compound; space group; system; theory; strain energy per atom [meV/atom]; average in-plane stress (tensile positive) [GPa]
TaNb3N4; Pmm2; -3% biaxial strain in the (001) plane; PET-OMAD-S (machine-learned potential); 33.88; -17.88